First-principles data

crystal; system; method; remark; result
a-InGaZnO4 (cooling rate 3 K/ps); "O atom (bonded to 2 In, 1 Ga and 1 Zn; 2.27 Å from the defect) at an O vacancy (charge +2; the missing O was bonded to 2 In, 1 Ga and 1 Zn; nearest metals In at 2.0 Å, Zn at 2.1 Å, Ga at 2.3 Å, In at 2.8 Å and In at 2.8 Å)"; HSE06 on r2SCAN geometries; "such values missed their lab check; a learned potential made the glass; includes a lasting rearrangement of the glass"; ¹⁷O quadrupole coupling C_Q (eQV_zz/h) -3.01 MHz
glassy Ga2O3; "O atom (neighbours Ga at 1.81 Å (which has 4 O), Ga at 1.81 Å (4 O); 2.89 Å from the defect) at an O vacancy (charge 0; the missing O was bonded to 3 Ga; nearest metals Ga at 1.4 Å, Ga at 1.5 Å, Ga at 2.3 Å, Ga at 3.2 Å and Ga at 3.6 Å)"; LAK on r2SCAN geometries; "such values missed their lab check; a learned potential made the glass"; "¹⁷O quadrupole coupling C_Q (eQV_zz/h) 4.86 MHz; asymmetry parameter of the nuclear quadrupole interaction 0.78"
amorphous ternary oxide containing indium and zinc in a mole ratio of 1 to 1; "O atom (bonded to 3 In and 1 Zn; 3.41 Å from the defect) at interstitial H (charge +1; as a hydroxyl; nearest metals Zn at 2.3 Å, Zn at 2.5 Å, In at 2.6 Å, Zn at 2.9 Å and In at 2.9 Å)"; LAK on r2SCAN geometries; "such values missed their lab check; a learned potential made the glass"; ¹⁷O quadrupole coupling C_Q (eQV_zz/h) -1.98 MHz
amorphous In-Ga-Zn oxide (In:Ga:Zn = 5:1:3); O atom (bonded to 2 In and 1 Zn at 1.95 to 2.14 Å), defect-free, quenched sample 2; LAK on r2SCAN geometries; "such values missed their lab check; a learned potential made the glass"; ¹⁷O quadrupole coupling C_Q (eQV_zz/h) 4.28 MHz
amorphous In-Ga-Zn oxide (In:Ga:Zn = 3:1:2); "O atom (bonded to 2 In and 2 Ga; 2.94 Å from the defect) at interstitial H (charge -1; as H on metal; nearest metals Zn at 1.8 Å, In at 1.9 Å, Zn at 2.5 Å, In at 2.7 Å and Ga at 3.3 Å)"; HSE06 on r2SCAN geometries; "such values missed their lab check; a learned potential made the glass; usually not the lowest form at this charge; includes a lasting rearrangement of the glass"; ¹⁷O quadrupole coupling C_Q (eQV_zz/h) -2.32 MHz
glassy In2O3; "O atom (bonded to 3 In; to 4 In without the defect; 3.05 Å from the defect) at interstitial H (charge -1; as a hydroxyl; nearest metals In at 2.6 Å, In at 2.7 Å, In at 2.8 Å, In at 2.9 Å and In at 2.9 Å)"; r2SCAN; "such values missed their lab check; a learned potential made the glass; it may ionize in a larger cell; metals trap two of the electrons, and in HSE06 such forms are almost never as stable as charge +1; includes a lasting rearrangement of the glass"; "¹⁷O quadrupole coupling C_Q (eQV_zz/h) 4.24 MHz; asymmetry parameter of the nuclear quadrupole interaction 0.41"
amorphous In-Ga-Zn oxide (In:Ga:Zn = 5:1:6); "O atom (bonded to 2 In and 2 Zn; 3.42 Å from the defect) at an O vacancy holding one H (charge -1; as H on metal; the missing O was bonded to 2 In and 2 Zn; nearest metals In at 1.6 Å, In at 1.9 Å, In at 2.5 Å, Zn at 2.5 Å and Zn at 2.8 Å)"; LAK on r2SCAN geometries; "such values missed their lab check; a learned potential made the glass; it may ionize in a larger cell; metals trap two of the electrons, and in HSE06 such forms are almost never as stable as charge +1; includes a lasting rearrangement of the glass"; ¹⁷O quadrupole coupling C_Q (eQV_zz/h) 3.58 MHz
amorphous oxide with a metal composition of In:Ga:Zn = 2:1:3; "O atom (neighbours Ga at 1.93 Å (which has 4 O), Zn at 2.02 Å (3 O), Zn at 2.13 Å (4 O), In at 2.14 Å (5 O); 2.79 Å from the defect) at an O vacancy holding one H (charge +1; as H on metal; the missing O was bonded to 1 In, 1 Ga and 2 Zn; nearest metals Ga at 1.8 Å, Zn at 2.0 Å, Zn at 2.4 Å, In at 2.6 Å and Zn at 3.5 Å)"; LAK on r2SCAN geometries; "such values missed their lab check; a learned potential made the glass"; "¹⁷O quadrupole coupling C_Q (eQV_zz/h) 4.19 MHz; asymmetry parameter of the nuclear quadrupole interaction 0.86"